Computed values

Crystal & Case & Theory & Remark & Result \\
\hline
F-terminated α-Al2O3(0001) (10.2 F/nm²) & reaction AlBr* + F* + HBr(g) → AlBr2* + HF(g) at a top Al atom (originally bonded to 3 F and 3 O), on a reconstructed surface, cell area 1.37 nm² & HSE06-D3(BJ)//r²SCAN+rVV10 & not checked against measurements; the starting site has a lower form; the surface has many rebuilt forms, and lower ones may exist & reaction energy of the ligand's uptake 0.14 eV \\
gaseous NFCl2 & - & PBE0-D3(BJ) & - & dipole moment 0.71 D; HOMO energy -8.66 eV; calculated HOMO-LUMO gap 5.98 eV; zero-point energy 20.1 kJ/mol; standard entropy at 298 K 294 J/(mol K); harmonic wavenumber of the strongest infrared band 900 cm-1 \\